DFT results

Q: What does r2SCAN give for an O atom (bonded to 1 Ga and 2 Zn; 3.01 Å from the defect) at an O vacancy holding one H (charge -1; as H on metal; the missing O was bonded to 1 Ga and 2 Zn; nearest metals Ga at 1.8 Å, Zn at 2.1 Å, In at 2.5 Å, Zn at 3.0 Å and Zn at 3.4 Å) in InGaZnO4 with an amorphous structure (remark: not checked against measurements; a learned potential made the glass; metals trap two of the electrons, and in HSE06 such forms are almost never as stable as charge +1; includes a lasting rearrangement of the glass; without the cell's charged background, about 0.2 eV higher per unit of positive charge; with the core hole its sign may differ)?
A: The initial-state O 1s core-level binding energy shift relative to the O average in the defect-free film is 0.07 eV and the ΔEB(O 1s, initial state) with respect to the same site in the defect-free cell is 0.05 eV.